{"formula": "gas-phase ion-pair formation e⁻ + ZnCl2(NHMe2) → ZnCl2⁻ + HNMe2⁺ + e⁻", "xc": "ωB97M-V//ωB97X-D3(BJ)", "remark": "not checked against measurements", "thermochemical threshold at 0 K [eV]": 8.14}
{"formula": "the gas-phase dissociative ionization e⁻ + PhEt → CH2Ph⁺ + CH3 + 2 e⁻", "case": "parent molecule: ethylbenzene", "xc": "B2GP-PLYP-D3(BJ)//ωB97X-D3(BJ)", "remark": "this method's mean absolute error is over its lab check's limit", "thermochemical threshold at 0 K [eV]": 10.35}
{"formula": "ion-pair production in the gas phase (e + SnF3 → SnF2⁺ + F⁻ + e)", "xc": "PBE0-D3(BJ)//ωB97X-D3(BJ)", "remark": "not checked against measurements", "thermochemical threshold at 0 K [eV]": 10.29}
{"formula": "reaction B(NH3)(g) + e⁻ → B⁻(g) + NH3(g)", "xc": "B2GP-PLYP-D3(BJ)//ωB97X-D3(BJ)", "remark": "not checked against measurements; the neutral has a lower form", "thermochemical threshold at 0 K [eV]": 0.29}
{"formula": "the gas-phase dissociative ionization e⁻ + Co(CO)2(NO)(OH2) → Co(CO)(NO)(OH2) + CO⁺ + 2 e⁻", "xc": "ωB97M-V//ωB97X-D3(BJ)", "remark": "not checked against measurements; spin-contaminated", "thermochemical threshold at 0 K [eV]": 15.22}
{"formula": "the gas-phase dissociative electron attachment e⁻ + Si(SiH3)F2 → SiF2 + SiH3⁻", "xc": "B2GP-PLYP-D3(BJ)//ωB97X-D3(BJ)", "remark": "not checked against measurements", "thermochemical threshold at 0 K [eV]": -0.01}
{"formula": "gas-phase dissociative ionization e⁻ + YCl2(OMe) → YCl(OMe) + Cl⁺ + 2 e⁻", "xc": "B2GP-PLYP-D3(BJ)//ωB97X-D3(BJ)", "remark": "not checked against measurements", "thermochemical threshold at 0 K [eV]": 18.13}
{"formula": "gas-phase dissociative electron attachment e⁻ + InMe3(NH3) → InMe2(NH3) + CH3⁻", "xc": "ωB97M-V//ωB97X-D3(BJ)", "remark": "not checked against measurements", "thermochemical threshold at 0 K [eV]": 2.81}